Mg8Pd2Sn3 (Cmmm, no. 65) by hybrid DFT (HSE06) → calculated Eg 0.0 eV
MnIr2Al3 (P4/mmm), (110) surface, 8.3 Å film by HSE12 → calculated Eg 0.0 eV
YbZnPb, thin (10-10)-oriented layer, ~8 Å thick, outermost Zn replaced by Hg by hybrid DFT (HSE06) → calculated Eg 0.0 eV
sodium peroxide (Cmce, no. 64), (110) surface plane, 8.6 Å slab by N12-SX → calculated Eg 3.1 eV
gold difluoride (Cmce, no. 64) by r2SCAN+D4 → calculated Eg 0.0 eV
InAlBSb3 (Imm2, no. 44) by hybrid DFT (HSE06) (remark: doubtful) → calculated Eg 0.2 eV
Sr2MnTeO6 (I4/m, no. 87) by DFT-PBEsol (remark: not the ground state) → calculated Eg 0.0 eV
HfZrCoSi2 (C2/m, no. 12), (010) surface plane, 3.8 Å slab by DFT-PBEsol → calculated Eg 0.0 eV
CoSn4 (P4/nbm, no. 125), (100) surface plane, 6.2 Å slab by r2SCAN+rVV10 → calculated Eg 0.0 eV
Pt5Ni4Cu (P4/mmm, no. 123), (110) surface plane, 5.7 Å slab by hybrid DFT (HSE06) → calculated Eg 0.0 eV
In6CPN (P-1) by hybrid DFT (HSE06) → calculated Eg 0.0 eV
HgZnS2, (110) film, about 8 Å thick (on the ordered crystal's own axes), with Te for the outermost S by N12-SX → calculated Eg 2.4 eV
Zr4MoGe3 (I4/mcm, no. 140) by hybrid DFT (HSE06) → calculated Eg 0.0 eV
In3P2As (C2, no. 5), (100) surface plane, 12.6 Å slab by GW (G0W0 from r2SCAN) → calculated Eg 1.8 eV
NaLiZnSe2 (C2/m) by HISS → calculated Eg 3.2 eV
ZrRhGe (Pnma), (010) surface, 8.0 Å film by DFT-PBEsol → calculated Eg 0.0 eV